Calculated properties

With transition-state theory on r2SCAN+rVV10 (no better than guessing on published processes), we obtain for the initial uptake of tetrakis(dimethylamido)zirconium after the inhibitor (dimethylamino)trimethylsilane (100 Pa; a full layer wherever it stays) on bare Cu(111) vs. monoclinic ZrO2(-111) hydroxylated to 4.5 nm⁻² bridging OH (precursor pressure at the surface 10 Pa) (remark: this method missed its lab check on sticking probabilities; first steps on ideal surfaces, not a film's selectivity; this approach missed its lab check on selectivity) a log10 of the uptake rate on Cu(111) over that on ZrO2 (150 °C) of 45.6.